Q: What does DFT (r2SCAN) give for the (001) surface of Ta7(P2O7)8 (P-1)?
A: The surface energy is 0.74 J/m².

Q: What does DFT (r2SCAN) give for the (11-20) surface of Sr6CdZr(BO3)6 (R-3)?
A: The surface energy is 0.92 J/m².

Task: estimate the DFT (r2SCAN) result for the hexagonal P4 Rh6 Y1(11-21) surface (P-6).
Answer: surface energy 1.56 J/m²

Task: estimate the DFT (r2SCAN) result for the orthorhombic Ge2 O5 Sr1(201) surface (Pbam).
Answer: surface energy 0.86 J/m²